{"compound": "Ge3C", "space_group": "P-6m2, #187", "system": "(11-20) surface, 5.5 Å slab", "method": "PBE+D3(BJ)", "remark": "doubtful: it includes the strain energy of another functional's geometry", "surface energy [J/m²]": 0.4}
{"compound": "In2AsSb", "space_group": "Pmn21", "system": "(100) surface, 9.1 Å film", "method": "PET-OMat-S (machine-learned potential)", "surface energy [J/m²]": 0.4}
{"compound": "hcp silver", "space_group": "P63/mmc, #194", "system": "(0001) surface, 9.5 Å slab", "lab value": "Ag (Fm-3m): mean surface energy 1.14 J/m² (crystal-vapor)", "method": "PET-OMAD-S (machine-learned potential)", "surface energy [J/m²]": 1.0}
{"compound": "rhombohedral antimony", "system": "(11-20) surface, 10.9 Å slab", "method": "PBEsol+D3(BJ)", "remark": "doubtful: it includes the strain energy of another functional's geometry", "surface energy [J/m²]": 0.8}
{"compound": "InAlP2", "space_group": "P3m1", "system": "(11-20) surface, 14.0 Å film", "method": "DFT (r2SCAN)", "surface energy [J/m²]": 0.7}
{"compound": "InGaAlAs3", "space_group": "P63mc", "system": "(10-10) surface, 3.5 Å film", "method": "r2SCAN+SOC", "remark": "doubtful: it includes the strain energy of another functional's geometry", "surface energy [J/m²]": 0.5}
{"compound": "InGa2Al3N6", "space_group": "Cm", "system": "(010) surface, 4.8 Å film", "method": "DFT-PBEsol", "surface energy [J/m²]": 2.2}
{"compound": "LaPd2Ge2", "space_group": "I4/mmm, #139", "system": "(100) surface, 8.8 Å slab", "method": "WC", "remark": "doubtful: it includes the strain energy of another functional's geometry", "surface energy [J/m²]": 1.3}
{"compound": "Ga2Al3As4Sb", "space_group": "R3m, #160", "system": "(11-20) surface, 8.1 Å slab", "method": "DFT-PBEsol", "surface energy [J/m²]": 0.7}
{"compound": "NaSnN", "space_group": "P63mc, #186", "system": "(11-20) surface, 6.6 Å slab", "method": "DFT-PBEsol", "surface energy [J/m²]": 0.9}
{"compound": "InGaNSb", "space_group": "R3m, #160", "system": "(11-20) surface, 3.9 Å slab", "method": "PET-OMat-S (machine-learned potential)", "surface energy [J/m²]": 0.2}
{"compound": "KC", "space_group": "Immm", "system": "(100) surface, 9.3 Å film", "method": "PET-OMat-S (machine-learned potential)", "surface energy [J/m²]": 0.3}
{"compound": "zinc-blende InP", "space_group": "F-43m", "system": "(110) surface, 8.4 Å film", "lab value": "surface energy 0.86 J/m² (single crystal, (110) face, indentation bend fracture)", "method": "DFT-PBE", "surface energy [J/m²]": 0.6}
{"compound": "InGaN2", "space_group": "P3m1, #156", "system": "(11-20) surface, 5.0 Å slab", "method": "PBE+D3(BJ)", "remark": "doubtful: it includes the strain energy of another functional's geometry", "surface energy [J/m²]": 1.7}
{"compound": "Pb2ZrTiO6 (PZT 50/50)", "space_group": "Amm2, #38", "system": "(010) surface, 12.0 Å slab", "method": "DFT (r2SCAN)", "remark": "doubtful: it includes the strain energy of another functional's geometry", "surface energy [J/m²]": 0.9}
{"compound": "AuAg", "space_group": "R-3m, #166", "system": "(10-11) surface, 10.1 Å slab", "method": "DFT-PBEsol", "remark": "doubtful: it includes the strain energy of another functional's geometry", "surface energy [J/m²]": 1.4}
{"compound": "CuZnAl4", "space_group": "I422, #97", "system": "(100) surface, 9.1 Å slab", "method": "DFT-PBEsol", "surface energy [J/m²]": 1.2}
{"compound": "NiCu", "space_group": "P4/nmm, #129", "system": "(001) surface, 14.1 Å slab", "method": "EAM (force field)", "surface energy [J/m²]": 2.2}
{"compound": "rock-salt cesium chloride", "space_group": "Fm-3m, #225", "system": "(110) surface, 17.5 Å slab", "method": "DFT-PBE", "surface energy [J/m²]": 0.2}
{"compound": "fcc ruthenium", "system": "(110) surface, 8.0 Å slab", "method": "DFT-PBE", "remark": "doubtful: it includes the strain energy of another functional's geometry", "surface energy [J/m²]": 2.8}
{"compound": "fcc palladium", "system": "(110) surface, 5.5 Å slab", "lab value": "Pd (fcc, Fm-3m): mean surface energy 2.1 J/m²", "method": "MEAM (force field)", "surface energy [J/m²]": 1.7}
{"compound": "Ti2NbN3", "space_group": "I4/mmm, #139", "system": "(001) surface, 19.2 Å slab", "method": "DFT-PBE", "remark": "doubtful: it includes the strain energy of another functional's geometry", "surface energy [J/m²]": 1.2}
{"compound": "IrCo2", "space_group": "P-3m1, #164", "system": "(11-20) surface, 5.3 Å slab", "method": "DFT (r2SCAN)", "remark": "doubtful: it includes the strain energy of another functional's geometry", "surface energy [J/m²]": 2.5}
{"compound": "corundum-type In2O3", "space_group": "R-3c", "system": "(0001) surface, 9.7 Å film", "method": "DFT-PBE", "remark": "doubtful: it includes the strain energy of another functional's geometry", "surface energy [J/m²]": 1.1}